Simulation summary

## VP2O7 in Fdd2, No. 43
Boltzmann equation in r2SCAN+U results
share of the lattice thermal conductivity that is tunnelling between modes at 600 K by the Boltzmann equation in r2SCAN+U: 43.42 %
mean width of the phonons, as a share of their frequency, at 600 K by the Boltzmann equation in r2SCAN+U: 5.19 %